HSE06 predicts that In5GaP4Sb2 (Cm) has a calculated band gap of 0.47 eV.

GGA-PBEsol predicts that CoPdAs (#129) (in the unit cell of CoCuAs) has a density of states N(E) averaged over approximately EF ± 0.2 eV of 0.268 states/eV per atom.

r²SCAN gives Al5N4As (R-3m) a density of states N(E) averaged over approximately EF ± 0.2 eV of 0.099 states/eV per atom.

HSE12s gives CoAl3 (#194) (under uniaxial strain of +1.5% in the [0001] direction) a density of states N(E) averaged over approximately EF ± 0.2 eV of 0.146 states/eV per atom, a strain energy Es of 2.795 meV per atom and a uniaxial stress (tension positive) of 4.356 GPa.

PBEsol+DMFT gives Ni3Pt (#194) (in the unit cell of Ni3Fe) a maximum dynamically screened moment of a d shell in the paramagnetic state of 0.254 μB, an instantaneous d-shell moment (maximum over sites) of 1.037 μB and a QP mass enhancement of 1.762.

r²SCAN gives NiPdIn2 (#25) (-0.5% biaxial strain parallel to (001)) a density of states N(E) averaged over approximately EF ± 0.4 eV of 0.388 states/eV per atom, a strain energy Es of 0.489 meV per atom and a mean in-plane stress σ∥ (positive = tensile) of -1.021 GPa.

B1WC predicts that SiGe3N4O2 (#1) (+1.5% biaxial strain parallel to (001)) has a calculated band gap of 4.65 eV.

HSE06+D3 predicts that C3I3N3 (R-3c) (at 3 GPa) has a change in cell volume of -18.64 %.